Simulation summary

With r2SCAN-L, we obtain for Ba3SiO5 (I4/mcm) a theoretical largest gap near E_F of 3.709 eV and a theoretical ε(lowest unoccupied) − ε(highest occupied) of 3.709 eV. With HSE, we obtain for the (11-20) surface of hexagonal Ta2MoN3 (P-6m2) (5.8 Å film) an electron work function of 4.55 eV. With GGA-PBEsol, we obtain for the (001) surface of Ni5Ga6 (Immm) (11.9 Å film) a surface formation energy of 1.36 J/m2. With B1WC, we obtain for a neutral Ge interstitial in PbGe2Br6 (R-3m) (36-atom cell) a theoretical largest gap near E_F of 1.284 eV and a theoretical ε(lowest unoccupied) − ε(highest occupied) of 1.281 eV. With GGA-PBEsol, we obtain for substitutional arsenic on the antimony site in chalcopyrite ZnSiSb2 (1 in 32) a substitution energy E_sub of -0.29 eV. With GGA-PBEsol, we obtain for the (101) surface of tetragonal CaScAu4 (P4/mmm) (13.3 Å film) a DOS within ~0.2 eV of E_F of 0.493 states/eV per atom. With HSE, we obtain for trigonal SrCoO6At (P312) a volume per atom of 13.8 Å^3/atom. With r²SCAN, we obtain for the (110) surface of cubic YPtPdIn (F-43m) (4.7 Å film) a DOS within ~0.2 eV of E_F of 0.494 states/eV per atom. Calculations on tetragonal Mg8Ag6AlGa (I4/mmm) with GGA-PBEsol yield a DOS within ~0.4 eV of E_F of 0.300 states/eV per atom and a highest Γ-point phonon frequency of the simulation cell of 281.2 cm^-1. Calculations on substitutional zinc on the palladium site in cubic VPd12 (Im-3) (1 in 24) with HSE yield a DOS within ~0.4 eV of E_F of 0.692 states/eV per atom. Calculations on the (10-11) surface of trigonal Mg2YAs2 (P-3m1) (13.1 Å film) with r2SCAN+D3(BJ)+SOC (remark: doubtful: it includes the strain energy of another functional's geometry) yield a surface formation energy of 0.86 J/m2. Calculations on the (100) surface of monoclinic Pd8CuIn2 (C2/m) (20.0 Å film) with HSE yield a DOS within ~0.2 eV of E_F of 0.263 states/eV per atom. With r²SCAN, we obtain for substitutional tin on the arsenic site in tilasite (CaMgAsO4F) (1 in 4) a net spin magnetisation per cell of 1 μB and a largest atomic spin magnetic moment of 0.463 μB. With GGA-PBEsol, we obtain for tetragonal CaCu4Zn2 (I4/mmm) a DOS within ~0.4 eV of E_F of 0.362 states/eV per atom. With r2SCAN+rVV10, we obtain for a neutral vanadium vacancy defect in tetragonal Ti2VCN2 (I4mm) (30-atom cell) a DOS within ~0.4 eV of E_F of 0.329 states/eV per atom. With r²SCAN, we obtain for the (110) surface of YZr2Ga (Cmcm) (8.3 Å film) a mean nearest-neighbour distance of 2.840 Å, a height difference between the highest and lowest nuclei in the film of 7.658 Å and a shortest interatomic distance d_min of 2.696 Å.